{"formula": "c-BN", "case": "substitutional sulfur impurity at the nitrogen site, charge +1, no free-carrier scattering, 1e20 defects/cm³", "xc": "HSE06 (partly with r²SCAN force constants) + T-matrix and Boltzmann transport", "remark": "the same calculation in r2SCAN missed its lab check on dopants that give free carriers; the defect's scattering is probably a little low", "reduction of the lattice thermal conductivity at 300 K [%]": 38, "added thermal resistivity at 300 K [m K/kW]": 0.67}
{"formula": "w-AlN", "case": "substitutional arsenic impurity at the aluminum site, charge -2, As relaxed off the site, no free-carrier scattering, 1e20 defects/cm³, averaged over directions", "xc": "r²SCAN + T-matrix and Boltzmann transport", "remark": "this method missed its lab check on dopants that give free carriers; the defect's scattering is probably a little low", "reduction of the lattice thermal conductivity at 300 K [%]": 73, "added thermal resistivity at 300 K [m K/kW]": 7.9}
{"formula": "zinc-blende InP", "sg": "F-43m", "case": "Re on In's site, neutral, 1e20 defects/cm³", "xc": "PBEsol (partly with r²SCAN force constants) + T-matrix and Boltzmann transport", "remark": "the same calculation in r2SCAN missed its lab check; from a small supercell, whose images affect the defect strongly", "reduction of the lattice thermal conductivity at 300 K [%]": 47, "added thermal resistivity at 300 K [m K/kW]": 17}
{"formula": "sapphire (Al₂O₃)", "case": "substitutional germanium impurity at the aluminum site, charge +1, no free-carrier scattering, 1e20 defects/cm³, averaged over directions", "xc": "r²SCAN + T-matrix and Boltzmann transport", "remark": "this method missed its lab check on dopants that give free carriers; the defect's scattering is probably a little low", "reduction of the lattice thermal conductivity at 300 K [%]": 13, "added thermal resistivity at 300 K [m K/kW]": 3.8}
{"formula": "β-Si₃N₄", "case": "interstitial lithium atom, charge +1, no free-carrier scattering, 1e20 defects/cm³, averaged over directions", "xc": "PBEsol (partly with r²SCAN force constants) + T-matrix and Boltzmann transport", "remark": "the same calculation in r2SCAN missed its lab check on dopants that give free carriers; the defect's scattering is probably a little low; this method makes the pure crystal's conductivity far too high; a defect's relative effect may be much too large; rough, as an atom is too loosely held to be harmonic", "reduction of the lattice thermal conductivity at 300 K [%]": 14}
{"formula": "bixbyite In₂O₃", "case": "substitutional silver impurity at the indium site, C2-symmetric In site, neutral, 1e20 defects/cm³", "xc": "PBEsol (partly with r²SCAN force constants) + T-matrix and Boltzmann transport", "remark": "the same calculation in r2SCAN missed its lab check; the change in the bonds probably reaches beyond the atoms calculated", "reduction of the lattice thermal conductivity at 300 K [%]": 5.1, "added thermal resistivity at 300 K [m K/kW]": 4.2}
{"formula": "3C-SiC", "sg": "F4̄3m", "case": "interstitial boron atom, charge +1, no free-carrier scattering, 1e20 defects/cm³", "xc": "r²SCAN + T-matrix and Boltzmann transport", "remark": "this method missed its lab check on dopants that give free carriers; the defect's scattering is probably a little low; may not be converged in the phonon mesh", "reduction of the lattice thermal conductivity at 300 K [%]": 40, "added thermal resistivity at 300 K [m K/kW]": 1.3}
{"formula": "zinc-blende BP", "case": "substitutional magnesium impurity at the boron site, charge -1, no free-carrier scattering, 1e20 defects/cm³", "xc": "HSE06 (partly with r²SCAN force constants) + T-matrix and Boltzmann transport", "remark": "the same calculation in r2SCAN missed its lab check on dopants that give free carriers", "reduction of the lattice thermal conductivity at 300 K [%]": 67, "added thermal resistivity at 300 K [m K/kW]": 3.8}
{"formula": "cubic BAs", "case": "substitutional tin impurity at the arsenic site, charge -1, no free-carrier scattering, 1e20 defects/cm³", "xc": "PBEsol (partly with r²SCAN force constants) + T-matrix and Boltzmann transport", "remark": "the same calculation in r2SCAN missed its lab check on dopants that give free carriers", "reduction of the lattice thermal conductivity at 300 K [%]": 85, "added thermal resistivity at 300 K [m K/kW]": 4.4}
{"formula": "rutile SnO2", "sg": "P42/mnm", "case": "Zr on Sn's site, neutral, 1e20 defects/cm³, averaged over directions", "xc": "r²SCAN + T-matrix and Boltzmann transport", "remark": "this method missed its lab check", "reduction of the lattice thermal conductivity at 300 K [%]": 7.3, "added thermal resistivity at 300 K [m K/kW]": 1.7}
{"formula": "zinc-blende InAs", "sg": "F4̄3m", "case": "substitutional boron impurity at the arsenic site, charge -2, no free-carrier scattering, 1e20 defects/cm³", "xc": "r²SCAN + T-matrix and Boltzmann transport", "remark": "this method missed its lab check on dopants that give free carriers; the defect's scattering is probably a little low; the host's gap nearly or wholly closes in this functional", "reduction of the lattice thermal conductivity at 300 K [%]": 26, "added thermal resistivity at 300 K [m K/kW]": 14}
{"formula": "AlSb", "sg": "F4̄3m", "case": "substitutional tin impurity at the aluminum site, charge +1, no free-carrier scattering, 1e20 defects/cm³", "xc": "HSE06 (partly with r²SCAN force constants) + T-matrix and Boltzmann transport", "remark": "the same calculation in r2SCAN missed its lab check on dopants that give free carriers; the defect's scattering is probably a little low", "reduction of the lattice thermal conductivity at 300 K [%]": 51, "added thermal resistivity at 300 K [m K/kW]": 15}
{"formula": "corundum-type Ga₂O₃", "case": "substitutional arsenic impurity at the gallium site, charge +2, no free-carrier scattering, 1e20 defects/cm³, averaged over directions", "xc": "r²SCAN + T-matrix and Boltzmann transport", "remark": "this method missed its lab check on dopants that give free carriers; the defect's scattering is probably a little low", "reduction of the lattice thermal conductivity at 300 K [%]": 5.9, "added thermal resistivity at 300 K [m K/kW]": 3.8}
{"formula": "Ge-I", "case": "interstitial silicon atom, charge +2, no free-carrier scattering, 1e20 defects/cm³", "xc": "PBEsol (partly with r²SCAN force constants) + T-matrix and Boltzmann transport", "remark": "the same calculation in r2SCAN missed its lab check on dopants that give free carriers; from a small supercell, whose images affect the defect strongly; the host's gap nearly or wholly closes in this functional", "reduction of the lattice thermal conductivity at 300 K [%]": 27, "added thermal resistivity at 300 K [m K/kW]": 7.3}
{"formula": "zinc-blende GeSi", "sg": "F-43m", "case": "Pb on Ge's site, ordered model, neutral, 1e20 defects/cm³", "xc": "PBEsol (partly with r²SCAN force constants) + T-matrix and Boltzmann transport", "remark": "the same calculation in r2SCAN missed its lab check; the real, disordered material conducts heat much less well", "reduction of the lattice thermal conductivity at 300 K [%]": 63, "added thermal resistivity at 300 K [m K/kW]": 16}
{"formula": "zincite (ZnO)", "case": "substitutional carbon impurity at the oxygen site, neutral, 2 unpaired electrons, 1e20 defects/cm³, averaged over directions", "xc": "PBEsol (partly with r²SCAN force constants) + T-matrix and Boltzmann transport", "remark": "the same calculation in r2SCAN missed its lab check; leaves out scattering by the defect's spin or reorientation; the change in the bonds probably reaches beyond the atoms calculated; from a small supercell, whose images affect the defect strongly", "reduction of the lattice thermal conductivity at 300 K [%]": 20, "added thermal resistivity at 300 K [m K/kW]": 5.5}
{"formula": "GaInZnO₄", "sg": "R3m", "case": "substitutional tungsten impurity at the gallium site, ordered model, charge +3, no free-carrier scattering, 1e20 defects/cm³, averaged over directions", "xc": "HSE06 (partly with r²SCAN force constants) + T-matrix and Boltzmann transport", "remark": "the same calculation in r2SCAN missed its lab check on dopants that give free carriers; the defect's scattering is probably a little low; the real, disordered material conducts heat much less well; probably a little high, from the phonon mesh", "reduction of the lattice thermal conductivity at 300 K [%]": 30, "added thermal resistivity at 300 K [m K/kW]": 17}
{"formula": "diamond cubic Si", "case": "substitutional yttrium, charge -1, Y relaxed off the site, no free-carrier scattering, 1e20 defects/cm³", "xc": "PBEsol (partly with r²SCAN force constants) + T-matrix and Boltzmann transport", "remark": "the same calculation in r2SCAN missed its lab check on dopants that give free carriers; from a small supercell, whose images affect the defect strongly; rough, as it relaxed to another structure than r2SCAN's; that move may be an artifact of one k-point; rough, as its distortion may be an artifact of one k-point", "reduction of the lattice thermal conductivity at 300 K [%]": 71, "added thermal resistivity at 300 K [m K/kW]": 19}
{"formula": "cubic diamond (C)", "case": "interstitial manganese atom, charge +1, no free-carrier scattering, 1e20 defects/cm³", "xc": "HSE06 (partly with r²SCAN force constants) + T-matrix and Boltzmann transport", "remark": "the same calculation in r2SCAN missed its lab check on dopants that give free carriers; from a small supercell, whose images affect the defect strongly", "reduction of the lattice thermal conductivity at 300 K [%]": 86, "added thermal resistivity at 300 K [m K/kW]": 2.4}
{"formula": "MgO", "sg": "Fm3̄m", "case": "substitutional iron impurity at the magnesium site, charge +1, 5 unpaired electrons, no free-carrier scattering, 1e20 defects/cm³", "xc": "HSE06 (partly with r²SCAN force constants) + T-matrix and Boltzmann transport", "remark": "the same calculation in r2SCAN missed its lab check on dopants that give free carriers; the defect's scattering is probably a little low; leaves out scattering by the defect's spin or reorientation", "reduction of the lattice thermal conductivity at 300 K [%]": 15, "added thermal resistivity at 300 K [m K/kW]": 3.1}
{"formula": "w-InN", "case": "substitutional germanium impurity at the indium site, charge +1, no free-carrier scattering, 1e20 defects/cm³, averaged over directions", "xc": "HSE06 (partly with r²SCAN force constants) + T-matrix and Boltzmann transport", "remark": "the same calculation in r2SCAN missed its lab check on dopants that give free carriers; the defect's scattering is probably a little low", "reduction of the lattice thermal conductivity at 300 K [%]": 42, "added thermal resistivity at 300 K [m K/kW]": 5.5}
{"formula": "zinc-blende GaAs", "sg": "F-43m", "case": "B on Ga's site, neutral, 1e20 defects/cm³", "xc": "HSE06 (partly with r²SCAN force constants) + T-matrix and Boltzmann transport", "remark": "the same calculation in r2SCAN missed its lab check", "reduction of the lattice thermal conductivity at 300 K [%]": 28, "added thermal resistivity at 300 K [m K/kW]": 8.6}
{"formula": "B3 AlAs", "case": "substitutional zirconium impurity at the aluminum site, charge +1, no free-carrier scattering, 1e20 defects/cm³", "xc": "PBEsol (partly with r²SCAN force constants) + T-matrix and Boltzmann transport", "remark": "the same calculation in r2SCAN missed its lab check on dopants that give free carriers; the defect's scattering is probably a little low", "reduction of the lattice thermal conductivity at 300 K [%]": 63, "added thermal resistivity at 300 K [m K/kW]": 24}
{"formula": "α-BeO", "case": "substitutional zinc impurity at the beryllium site, charge -2, no free-carrier scattering, 1e20 defects/cm³, averaged over directions", "xc": "PBEsol (partly with r²SCAN force constants) + T-matrix and Boltzmann transport", "remark": "the same calculation in r2SCAN missed its lab check on dopants that give free carriers; the defect's scattering is probably a little low", "reduction of the lattice thermal conductivity at 300 K [%]": 71, "added thermal resistivity at 300 K [m K/kW]": 6.6}
{"formula": "zinc-blende GaSb", "sg": "F4̄3m", "case": "substitutional indium impurity at the gallium site, neutral, 1e20 defects/cm³", "xc": "PBEsol (partly with r²SCAN force constants) + T-matrix and Boltzmann transport", "remark": "the same calculation in r2SCAN missed its lab check; the host's gap nearly or wholly closes in this functional", "reduction of the lattice thermal conductivity at 300 K [%]": 29, "added thermal resistivity at 300 K [m K/kW]": 14}